First-principles data

[GGA-PBEsol] rutile TiO2 with 4 F for O and 1 Ti vacancy in 8 formula units, lowest arrangement found, stress-free, space group C2/m (remark: not checked against measurements): lowest zone-center optical phonon frequency of the 23-atom cell without LO-TO splitting = 63 cm⁻¹, highest optic-mode wavenumber at the Brillouin-zone centre (cell of 23 atoms, LO–TO splitting omitted) = 826 cm⁻¹
[GGA-PBEsol] Ba-doped rutile TiO₂ with 1 Ba replacing Ti and 2 interstitial H per 16 formula units, most stable of the configurations tested, unstressed, P1 space group (remark: not checked against measurements; the rutile cell is partly reconstructed; the rutile cell can't hold a distortion that may lower it): lowest zone-center optical phonon frequency of the 50-atom cell without LO-TO splitting = 46 cm⁻¹, highest optic-mode wavenumber at the Brillouin-zone centre (cell of 50 atoms, LO–TO splitting omitted) = 3314 cm⁻¹
[GGA-PBEsol] SrTiO₃–BaTiO₃ perovskite superlattice with (001) orientation, unstressed stack of alternating 3- and 1-cation-plane slabs, Pc (remark: not checked against measurements): lowest zone-center optical phonon frequency of the 40-atom cell without LO-TO splitting = 35 cm⁻¹, highest optic-mode wavenumber at the Brillouin-zone centre (cell of 40 atoms, LO–TO splitting omitted) = 817 cm⁻¹
[GGA-PBEsol] a (110) superlattice of rock-salt MgO and CaO, 3 and 1 cation planes in turn, stress-free, space group Pmmm (remark: not checked against measurements): lowest zone-center optical phonon frequency of the 16-atom cell without LO-TO splitting = 162 cm⁻¹, highest optic-mode wavenumber at the Brillouin-zone centre (cell of 16 atoms, LO–TO splitting omitted) = 584 cm⁻¹
[GGA-PBEsol] La/Al co-doped SrTiO₃ perovskite (4 La replacing Sr and 4 Al replacing Ti per 8 f.u.), one quasi-random cell, stress-free, space group Cc (remark: not checked against measurements): lowest zone-center optical phonon frequency of the 40-atom cell without LO-TO splitting = 67 cm⁻¹, highest optic-mode wavenumber at the Brillouin-zone centre (cell of 40 atoms, LO–TO splitting omitted) = 806 cm⁻¹
[GGA-PBEsol] 4-formula-unit perovskite SrTiO₃ cell containing 1 Bi and 1 Na in place of Sr atoms, lowest-energy configuration found, zero stress, space group Pm (remark: not checked against measurements): lowest zone-center optical phonon frequency of the 20-atom cell without LO-TO splitting = 72 cm⁻¹, highest optic-mode wavenumber at the Brillouin-zone centre (cell of 20 atoms, LO–TO splitting omitted) = 821 cm⁻¹
[GGA-PBEsol] anatase TiO₂ with 3 Ti replaced by Ce in a supercell of 8 formula units, one quasirandom arrangement, vanishing stress tensor, sp. gr. P1 (remark: not checked against measurements; the anatase cell is probably only metastable; the anatase cell is partly reconstructed; functionals give different forms of the anatase cell): lowest zone-center optical phonon frequency of the 24-atom cell without LO-TO splitting = 40 cm⁻¹, highest optic-mode wavenumber at the Brillouin-zone centre (cell of 24 atoms, LO–TO splitting omitted) = 805 cm⁻¹
[GGA-PBEsol] (Al, F) co-doped rutile TiO₂ with 1 Al replacing Ti and 1 F replacing O in 16 formula units, space group Cm, lowest-energy configuration sampled, fully relaxed at zero pressure (remark: not checked against measurements): lowest zone-center optical phonon frequency of the 48-atom cell without LO-TO splitting = 57 cm⁻¹, highest optic-mode wavenumber at the Brillouin-zone centre (cell of 48 atoms, LO–TO splitting omitted) = 808 cm⁻¹